DFT results

Y2ThGe4Si8O4 (R-3m), temperature: 300 / r2SCAN / r2SCAN Boltzmann-transport lattice thermal conductivity κl along the best-conducting direction at room temperature: 20.65 W m⁻¹ K⁻¹ / κL (avg., isotopically pure, 300 K, r2SCAN-BTE): 16.68 W m⁻¹ K⁻¹ / τ_4ph⁻¹/τ_tot⁻¹ for heat-carrying modes (r2SCAN-BTE, T = 300 K): 5.6 % / phonon mean free path at 50% cumulative lattice thermal conductivity at room temperature (BTE, r2SCAN): 47.9 nm / κL along a at room temperature (BTE, r2SCAN): 20.65 W m⁻¹ K⁻¹ / b-axis κl at room temperature obtained by solving the BTE with the r²SCAN functional: 20.65 W m⁻¹ K⁻¹
MgGa (P4_2/mnm) / r2SCAN / net magnetic moment μ: 0.00 Bohr magnetons per atom
LaFeGe2O7 (P2_1/c) / r2SCAN, contact part / Fermi-contact part of the iron hyperfine field (HFF): 25.6 T
Na4MoO5 (P2_1/c) / r2SCAN / formation enthalpy: -2.08 eV per atom